Calculated properties

[PBE0-D3(BJ)/SMD//B3LYP-D4 with no outer waters] aqueous conversion of [Sb(C4H3O6)(OH)]⁻ (distorted trigonal pyramidal, singlet, ligand bound by 1 alcohol O and 1 carboxyl O, protonated at alcohol O) to [Sb(C4H3O6)(OH)(H2O)]⁻ (seesaw, singlet, ligand bound by 1 alcohol O and 1 carboxyl O, protonated at alcohol O), balanced by liquid water; ligand, in any protonation state: L-tartrate (remark: not checked against measurements): standard Gibbs free energy change at 25 °C = 7.4 kJ/mol
[DFT-PBEsol] Ni at the Σ5 (310)[001] symmetric tilt grain boundary in bcc Mo, 1.27 solute atoms per nm² (remark: the same calculation in r2SCAN missed its lab check): strongest-binding-site segregation energy, relative to the most stable site in bulk Mo (negative if bound) = -0.72 eV
[HSE06-D3//r2SCAN+rVV10] O3 adsorbed on chlorinated monoclinic HfO2(-111), with 2.3 terminal Cl and 6.9 bridging Cl per nm², coverage 0.76 per nm², intact (remark: not checked against measurements; at best metastable, as a reacted form is lower in r2SCAN+rVV10): adsorption energy (negative if bound) = -0.18 eV
[LAK on r2SCAN geometries] melt-quenched amorphous InGaZnO4 (quench rate 270 K/ps), In atom (bonded to 5 O; 3.75 Å from the defect) at an O vacancy holding one H (charge +1; as H on metal; the missing O was bonded to 1 In and 3 Zn; nearest metals Zn at 1.9 Å, Zn at 2.3 Å, In at 2.6 Å, Zn at 2.9 Å and Ga at 3.2 Å) (remark: such values missed their lab check, which had only other elements; a learned potential made the glass; includes a lasting rearrangement of the glass): C_Q (e²qQ/h) of ¹¹⁵In = -190 MHz
[ωB97X-D3(BJ)] gaseous RuCl2(OH), name: dichloro(hydroxo)ruthenium (remark: a ground state's spin is unsure): net atomic charge of ruthenium in the Hirshfeld scheme = 0.59 e, minimum Hirshfeld charge on a single Cl atom = -0.24 e, max. Hirshfeld charge on one Cl atom = -0.19 e, sum of Hirshfeld atomic charges over the OH ligand = -0.16 e, Hirshfeld ρs(Ru) = 2.40, minimum Hirshfeld spin population on any Cl atom = 0.16
[r2SCAN+rVV10] bare (0001) surface of α-Al2O3, gain peak (mostly the C-H stretch of CH3 bonded to N; the 2nd highest in wavenumber of 3 such) in the infrared difference spectrum (after less before, reacting groups only, field normal to the surface, 20 cm-1 line width) of the step SiMe3(NMe2) → SiMe3* + NMe2*, 1.4 nm² cell (remark: not checked against measurements; the product may have lower forms): per-cell gain in infrared absorption intensity, given as that of one equally tall line = 100 km/mol
[DFT (LDA)] anatase TiO2 with 2 Al for Ti and 1 O vacancy in 8 formula units, lowest arrangement found, (101) film at 0% biaxial strain, space group P-1 (remark: not checked against measurements; the anatase cell is partly reconstructed; for one orientation of the dopants; its symmetry isn't settled): strain-induced energy change ΔE from the zero-stress state = 0.0 meV per formula unit, mean biaxial stress (negative if compressive) = 0.0 GPa
[DFT-r2SCAN] Ti segregated to the (21-31) twin boundary of hcp Ru, one solute atom per 0.93 nm² (remark: not checked against measurements; the host has moments that may be an artifact): surface segregation energy from a substitutional site in bulk Ru, solute at its most stable site on either fracture surface (negative if bound) = -0.86 eV
[PBEsol on r2SCAN+rVV10 geometries] shorted FeCAP made of (001)-oriented Pca21 Hf0.5Zr0.5O2 and W(110) electrodes, 8 cation planes thick, ordered alloy, bcc W strained to fit the film, single domain, polarization counted from cubic fluorite, with Si in place of all the outermost cations at its top interface, polarized toward the top interface (remark: not checked against measurements): n-type Schottky barrier shift at the top interface with respect to the stoichiometric case = -0.59 eV
[transition-state theory on optB88-vdW//r2SCAN+rVV10] a-SiO2 (4.1 OH/nm²), reaction O-H* + Ru(tmm)(CO)3 → O-Ru(CO)3(tmm·H)* (Ru(tmm)(CO)3 = tricarbonyl(trimethylenemethane)ruthenium) at a full inhibitor layer of (tert-butyl)(dimethylamino)dimethylsilane (bound by SiMe2(tBu)(NMe2) + H* → SiC6H15* + C2H7N; 2.1 per nm²), 1.45 nm² cell, gas at 10 Pa (remark: not checked against measurements; from a constrained structure, not a true saddle; one patch of a glass that a learned potential made; the product can fall back, so it assumes a further step that takes 1 s; the slab has a lower form; with estimated vibrations): lg(r_net / s⁻¹) per site, competing pathways excluded, T = 150 °C = -16.2, lg(r_net / s⁻¹) per site, competing pathways excluded, T = 250 °C = -15.8, lg(r_net / s⁻¹) per site, competing pathways excluded, T = 350 °C = -15.6
[HSE06 + Boltzmann transport with a constant relaxation time] TiNiAs (space group Pnma), r2SCAN structure, axes b < a < c (remark: the same calculation in r2SCAN missed its lab check on Hall coefficients for a constant mean free path; a component's sign depends on the scattering that is assumed): ordinary RH at 295 K (H ∥ a, low-field limit, negative if electron-like) = -0.062 ×10⁻¹⁰ m³/C, weak-field ordinary Hall coefficient at 295 K with the magnetic field along the b axis = 4.04 ×10⁻¹⁰ m³/C, initial slope dρ_H/dB of the ordinary Hall resistivity at 295 K for B ∥ c (negative if electron-like) = 12.0 ×10⁻¹⁰ m³/C, directional mean of the ordinary Hall coefficient for ωcτ ≪ 1 at 295 K (RH < 0 for electrons) = 5.34 ×10⁻¹⁰ m³/C
[ωB97M-V//ωB97X-D3(BJ)] gaseous La(SH)2⁻, anion of: bis(sulfanyl)lanthanum (remark: a ground state's spin is unsure): spin multiplicity of the ground state = 1